Calculated properties

## WFe2Al in P4/mmm, (110) surface, 12.1 Å film
optB86b-vdW results
work function φ: 4.88 eV

## AsSe2, neutral vacant selenium site (next to 1 As) in a sheet, calculated in a cell of 30 atoms
HSE06 results
remark: doubtful
electron affinity (EA): 3.76 eV

## β-SbO2 in C2/c, (001) surface, 9.1 Å film
GAM results
work function φ: 5.15 eV

## Sn2PbSe2Te in P3m1, (11-20)-oriented surface, 8.6 Å thin film
PBEsol results
valence band maximum below the vacuum level: 4.60 eV